Computed values

the Cu2Co (311) surface (space group #225) (4.9 Å film) was studied in PBEsol, where its surface energy per unit area equals 0.5 J/m².
the ordered Ga0.5Al0.5N (11-20) surface (space group #166) (5.8 Å film) was studied in PET-OMAD-S (machine-learned potential), where its surface energy per unit area equals 2.4 J/m².
Within r2SCAN, the WTi (100) surface (space group #65) (9.4 Å film) is found to have a surface energy per unit area of 2.8 J/m².
The (100) surface of Li4NiPdAs4 (space group C2/m) (6.3 Å film) was studied in PW91 (remark: doubtful: it includes the strain energy of another functional's geometry), where its surface energy per unit area equals 0.3 J/m².
Within r²SCAN+rVV10, the α-Bi2O3 (010) surface (space group #14) (8.1 Å film) (remark: doubtful: it includes the strain energy of another functional's geometry) is found to have a surface energy per unit area of 0.5 J/m².
The (010) surface of Ga2AlPAs2 (space group Cm) (4.0 Å film) was studied in SevenNet-l3i5 (machine-learned potential), where its surface energy per unit area equals 0.5 J/m².
the MgLi2 (100) surface (space group #63) (12.2 Å film) was studied in PBE, where its surface energy per unit area equals 0.6 J/m².
the ordered Mg0.25Zn0.75O (11-20) surface (space group #156) (6.4 Å film) was studied in rigid-ion Morse (force field), where its surface energy per unit area equals 1.3 J/m².
Within SevenNet-l3i5 (machine-learned potential), the ZnO (10-10) surface (8.4 Å film) is found to have a surface energy per unit area of 0.8 J/m².
The (100) surface of CaMnFeP2 (space group I-4m2) (7.6 Å film) was studied in PBEsol (remark: doubtful), where its surface energy per unit area equals 2.1 J/m².
Within PET-MAD-S 1.6 (machine-learned potential), the (001) surface of WGeSi (space group Cmcm) (7.0 Å film) is found to have a surface energy per unit area of 1.8 J/m².
The (11-20) surface of Al5AsSb4 (space group R3m) (4.3 Å film) was studied in PET-OMat-S (machine-learned potential), where its surface energy per unit area equals 0.5 J/m².
the Na3As-type Li3P (10-10) surface (10.9 Å film) was studied in PBE (remark: doubtful: it includes the strain energy of another functional's geometry), where its surface energy per unit area equals 1.5 J/m².
Within LDA, the NiFeB (010) surface (space group #46) (5.0 Å film) (remark: doubtful: it includes the strain energy of another functional's geometry) is found to have a surface energy per unit area of 3.5 J/m².
Within SevenNet-0 (machine-learned potential), the theta-Al2O3 (110) surface (space group #12) (8.6 Å film) is found to have a surface energy per unit area of 1.7 J/m². When Al2O3 (phase not stated) is measured, the mean surface energy is 0.905 J/m² (face).
Within LDA, the TaHfN2 (11-20) surface (space group #187) (7.5 Å film) (remark: doubtful: it includes the strain energy of another functional's geometry) is found to have a surface energy per unit area of 3.2 J/m².